{"formula": "hexagonal C2GaSnZr4", "sg": "P-6m2", "case": "(11-20) slab, slab thickness = 8.3 Å", "xc": "GGA-PBEsol", "density of states within about 0.2 eV of the Fermi level [states/eV per atom]": 0.587}